First-principles data

Compound	Symmetry	System	Method	Remark	Result
Pd4Pt3 intermetallic	C2/m, no. 12	-	DFT (r2SCAN)	-	volumetric mass density 15.57 g/cc; energy relative to competing phases 78 meV/atom; cohesive energy (E_coh) 4.74 eV/atom; density of states at the Fermi energy 1.32 per eV per atom
Ba5CaTa36O96 (barium calcium tantalum oxide)	C2, no. 5	-	DFT (r2SCAN)	-	volumetric mass density 8.09 g/cc; energy relative to competing phases 11 meV/atom; cohesive energy (E_coh) 7.30 eV/atom
CaAgZn	C2/m	(001) surface	DFT (r2SCAN)	-	work function Φ 2.9 eV
Hf5ZrN5	C2/m	interstitial Ni	DFT (r2SCAN)	-	Ni–host binding energy for a single guest atom -1.17 eV; relaxation volume Ω_rel of an interstitial nickel atom 10.7 Å³; difference in total cell magnetic moment (with minus without one interstitial Ni atom) 0.00 μ_B
LiGeTe2	P-1, no. 2	-	DFT (r2SCAN)	-	heat of formation -0.5 eV/atom
Y3Hf(PO4)4	P1	-	DFT (r2SCAN)	the magnetic order is undecided	largest site-resolved magnetic moment 0.40 μ_B; magnetisation μ0M 0.04 T; energy advantage of parallel spin alignment over the best alternative arrangement -1 meV per magnetic atom
Ba4Dy2Cu6NiO15	Cmmm, no. 65	-	DFT (r2SCAN)	-	shear modulus of elasticity 56 GPa; modulus of elasticity in tension 146 GPa
TlZrTe2 (thallium zirconium telluride)	P-3m1, no. 164	(0001) slab	DFT (r2SCAN)	-	energy of hydrogen adsorption with the regularized-restored SCAN (r²SCAN) functional 0.52 eV
ZrAl3-type Pd3Tl	I4/mmm, no. 139	(116) slab	DFT (r2SCAN)	-	work function Φ 4.6 eV
Ti6GaSn intermetallic	P-6m2, no. 187	-	DFT (PBEsol)	-	magnetic moment 0.0 Bohr magnetons per atom
ordered In1.5Al0.5O3	R-3, no. 148	-	r2SCAN+rVV10, averaged at 300 K	-	average effective mass of holes 3.83 m₀
Sr3B2S6	C2/c, no. 15	-	r2SCAN+rVV10	-	compression modulus 42 GPa